Computed values

crystal & symmetry & case & functional & remark & result \\
\hline
CoNi2Si6 & I4/mmm & - & DFT-PBE & - & lattice parameter a 3.824 angstrom; unit-cell parameter c 16.14 angstrom; crystal density 4.853 g/cm^3; mean distance to the closest neighbouring atom 2.324 angstrom; d$_{min}$(Ni–first shell) 2.329 angstrom; maximum distance from Ni to its first-shell neighbors 2.364 angstrom \\
Al3 As2 Sb1 & #156 & +4.5% shear strain between [11-20] and [1-100] & DFT-PBEsol & - & E(ε) − E(0) 6.014 meV atom⁻¹; shearing stress 1.716 GPa \\
Au1 Cr1 Se2 & #164 & - & RPBE & - & net spin moment 0.77 Bohr magnetons per atom \\
Hf1 S2 Se2 Zr1 & #156 & +1.2% biaxial strain in the (0001) plane & DFT (LDA) & - & electron effective mass 0.51 m_0 \\
Ba3 S6 Sc2 & #139 & on the lattice of Ba3Y2S6 & DFT-PBEsol & - & theoretical energy band gap 1.31 eV \\
PdInSn2 & P-3m1 & +2.4% biaxial strain in the (10-10) plane & TPSS & - & DOS within ~0.2 eV of E$_F$ 0.404 states/eV per atom; mean Fermi velocity ⟨v$_F$⟩ 7.763 10⁵ m/s; E(ε) − E(0) 5.427 meV atom⁻¹; average in-plane stress (tensile positive) 1.876 GPa \\
Cl6 K2 Ti1 & #14 & on the lattice of K2SnCl6 & DFT-r2SCAN & - & mean distance to the closest neighbouring atom 2.544 angstrom; average of the 6 shortest interatomic distances from the Ti site 2.357 angstrom \\
N3 Ti1 W2 & #139 & - & WC & doubtful: it includes the strain energy of another functional's geometry & ΔE$_f$ -0.60 eV per atom \\
Cs4 F12 Hg1 Ni3 & #166 & - & DFT-r2SCAN & - & theoretical energy band gap 2.13 eV \\
Ag2 Al1 Ga1 O4 & #12 & on the lattice of Na2GaAlO4 & DFT-PBEsol & - & mean distance to the closest neighbouring atom 2.035 angstrom; average of the 6 shortest interatomic distances from the Ag site 2.410 angstrom \\
MoSSe & - & sheet, +2% uniaxial strain in its plane, at right angles to a shortest lattice vector & DFT-PBEsol & doubtful & valence band maximum below the vacuum level 6.07 eV \\
AsF5 & I4/m & -0.8% biaxial strain in the (001) plane & PBE+D3(BJ) & doubtful & lattice parameter a 6.482 angstrom \\
Al3 As1 P1 Sb1 & #156 & - & PBE+D3 & - & minimum optical phonon frequency ω$_{min}$ at the Γ point (imaginary modes negative) 54.93 cm-1 \\
D023 HfAl$_3$ & - & - & DFT-r2SCAN & - & volume per atom 16.8 Å3/atom \\
HgZnS2 & P3m1 & +3% biaxial strain in the (11-20) plane & DFT-r2SCAN & - & lattice parameter a 4.036 angstrom; unit-cell parameter c 34.19 angstrom; crystal density 5.862 g/cm^3; mean distance to the closest neighbouring atom 2.439 angstrom; d$_{min}$(Hg–first shell) 2.547 angstrom; maximum distance from Hg to its first-shell neighbors 2.581 angstrom \\
FeB-type TiSi & #62 & +1% biaxial strain in the (100) plane & MACE-MPA-0 (machine-learned potential) & - & E(ε) − E(0) 2.043 meV atom⁻¹; average in-plane stress (tensile positive) 2.228 GPa \\
Cs2 F6 Fe1 Na1 & #225 & -4.5% biaxial strain in the (001) plane & DFT-PBEsol & - & crystal density 4.810 g/cm^3; mean distance to the closest neighbouring atom 2.180 angstrom; d$_{min}$(F–first shell) 1.943 angstrom; maximum distance from F to its first-shell neighbors 1.982 angstrom; strain perpendicular to the (001) plane 5.456 % \\
S1 Se3 W2 & #31 & +1.8% shear strain between [100] and [010] & HSE06@PBE & doubtful: the k-points may have missed a band edge, or a crossing of bands & theoretical energy band gap 1.43 eV \\
Bi1 In1 Pd4 Y4 & #83 & - & PET-OMAD-S (machine-learned potential) & - & minimum optical phonon frequency ω$_{min}$ at the Γ point (imaginary modes negative) 57.89 cm-1 \\
Al1 Ga1 Ni1 Ru1 & #99 & -1% biaxial strain in the (001) plane & DFT-PBE & - & DOS within ~0.2 eV of E$_F$ 0.349 states/eV per atom; mean Fermi velocity ⟨v$_F$⟩ 5.301 10⁵ m/s \\
Al2 In1 N6 Y3 & #156 & - & DFT (LDA) & doubtful: it includes the strain energy of another functional's geometry & ΔE$_f$ -1.28 eV per atom \\
C1 N1 Ta1 Zr1 & #156 & +1.2% uniaxial strain along [1-100] & r²SCAN+D3(BJ)-ATM & - & DOS within ~0.2 eV of E$_F$ 0.680 states/eV per atom; mean Fermi velocity ⟨v$_F$⟩ 2.930 10⁵ m/s; E(ε) − E(0) 2.126 meV atom⁻¹; σ$_{uniaxial}$ (tensile > 0) 4.936 GPa \\
Te4 Ti1 Zr1 & - & 2D form, +1.2% biaxial strain in its plane & DFT-PBEsol & without LO-TO splitting & highest optical phonon frequency at Γ 246 cm-1 \\
Mg1 O8 W2 Zn1 & #3 & -1% biaxial strain in the (001) plane & PBE0@PBE & - & theoretical energy band gap 5.58 eV \\
Rb2K2Cr2O5 & P21/c & - & PBE+U & - & largest atomic spin magnetic moment 2.950 Bohr magnetons \\
Ga3Al2BN6 & Cm & at 2 GPa & SevenNet-0 (machine-learned potential) & - & volume per atom 10.2 Å3/atom \\
Al2 Co1 Ni2 Ti1 & #38 & - & PET-OMat-S (machine-learned potential) & - & bulk modulus B 157 GPa \\
Ge1 Si4 Sn1 & #44 & -1.5% biaxial strain in the (001) plane & PET-OMat-S (machine-learned potential) & - & minimum optical phonon frequency ω$_{min}$ at the Γ point (imaginary modes negative) 75.36 cm-1 \\
Ca1 Mg1 S2 & #166 & - & DFT-PBE & - & ΔE$_f$ -1.77 eV per atom \\
tetrataenite (NiFe) & - & - & EAM (force field) & - & minimum optical phonon frequency ω$_{min}$ at the Γ point (imaginary modes negative) 376.2 cm-1 \\
Si3As4 & P31c & -2.4% biaxial strain in the (0001) plane & PET-MAD-S 1.6+D3(BJ) (machine-learned potential) & - & minimum optical phonon frequency ω$_{min}$ at the Γ point (imaginary modes negative) 58.61 cm-1 \\
Co1 Pd1 Si4 & #123 & - & SevenNet-l3i5 (machine-learned potential) & doubtful: it relaxed to a cell whose proportions differ from the given one's by over 8% & volume per atom 14.4 Å3/atom \\